DFT results

| Crystal | Symmetry | System | Theory | Remark | Volume [Å^3/atom] |
|---|---|---|---|---|---|
| PtZr3S4Se4 | P3m1 | - | rVV10 | - | 23.7 |
| CdAgPdHf | F-43m | - | HSE | - | 18.1 |
| Be3Fe | P4/mmm | - | r2SCAN-L | not the ground state; doubtful: it relaxed to a cell whose proportions differ from the given one's by over 8% | 8.5 |
| NiAg8 | I4/mmm | - | r2SCAN+rVV10 | - | 16.2 |
| ordered Mg0.5Zn0.5Se | Cm | - | PET-OMat-S (machine-learned potential) | - | 25.3 |
| LiKGeF6 | P312 | - | PBEsol+D3(BJ) | - | 14.1 |
| Cd2Mg2STe3 | P3m1 | - | r²SCAN | - | 31.7 |
| Pb5SrTe6 | C2/m | at a pressure of 4.5 GPa | GGA-PBEsol | - | 31.2 |